Simulation summary

Calculations on neutral Hf on the Be site (Hf_{Be}) (site 6 of 10) in Be24HfMn (space group No. 12) (26-atom cell, from the pure elements) with DFT (PBE) yield a formation energy E_f of 0.63 eV.
With PBE+D3(BJ), we obtain for Ta incorporated on the Sn sublattice (Ta_{Sn}) (site 1 of 2) in SnPtS4 (space group No. 156) (1 in 6) a substitution energy of -1.39 eV.
Calculations on a sheet of PdTaNbS6 (space group No. 8) (1 layer) with rev-vdW-DF2 yield a work function Φ of 5.78 eV.
Calculations on a (001)-oriented C49-TiSi2 surface (5.3 Å film) with DFT (PBEsol) yield a density of electronic states g(E) within roughly 0.2 eV on either side of the Fermi level of 0.512 states/eV per atom.